Computed values

clean Pt(111), surface Pt atom (bonded to H and 9 Pt; level with the adsorbate-free surface's top heavy atom; one of 4 alike) beside reacted SiH2Cl2 (split into Cl2Si (on Pt) and 2 × H (on Pt)), adsorption density 0.94 nm⁻² / RPBE ΔSCF on r2SCAN+rVV10 geometries (remark: its lab check passed, but had no case like this; other products may be lower) / core-level Pt 4f7/2 binding energy (from the Fermi level, calibrated to one measured line) 70.85 eV / core-level Pt 4f7/2 binding-energy shift (relative to the substrate's own line) -0.21 eV